{"compound": "Cr2TiO5", "space_group": "C2/c, No. 15", "method": "r2SCAN+U", "formation energy [eV per atom]": -2.7}
{"compound": "CsCuCl5", "space_group": "C2/c, No. 15", "method": "DFT-PBE", "net magnetic moment [μB per atom]": 0.1}
{"compound": "Ti2GeO6", "space_group": "C2, No. 5", "method": "DFT-r2SCAN", "calculated band gap [eV]": 4.5}
{"compound": "RbAuSeS", "space_group": "Cmmm, No. 65", "method": "r2SCAN+rVV10", "net magnetic moment [μB per atom]": 0.0}
{"compound": "Na2C2O5", "space_group": "Imm2", "method": "DFT-HSE06", "volume [Å³ per atom]": 13}
{"compound": "Fe3Co3Ge2", "space_group": "Pn-3m, No. 224", "method": "DFT-r2SCAN", "formation energy [eV per atom]": -0.2}
{"compound": "TiO", "space_group": "Fm-3m", "method": "r2SCAN+rVV10", "largest atomic moment [μB]": 0.77, "magnetisation [T]": 0.00, "size of the spin polarisation at Fermi level [%]": 0.0, "lead of parallel spins over the best other order [meV per magnetic atom]": -31.4}
{"compound": "Bi7O6S2F5", "space_group": "Cm", "method": "r2SCAN+rVV10", "density [g/cm³]": 8.75, "cohesive energy [eV/atom]": 3.97}
{"compound": "La2Re2O7", "space_group": "Fd-3m", "method": "DFT-r2SCAN", "net magnetic moment [μB per atom]": 0.0}
{"compound": "MgUHf2N4", "space_group": "I4/mmm, No. 139", "method": "DFT-r2SCAN", "net magnetic moment [μB per atom]": 0.0}
{"compound": "Ba2Te3Cl", "space_group": "Cmmm, No. 65", "method": "r2SCAN+rVV10", "volume [Å³ per atom]": 37}
{"compound": "NbSeI3", "space_group": "C2/c", "method": "r2SCAN+rVV10", "formation energy [eV per atom]": -0.6}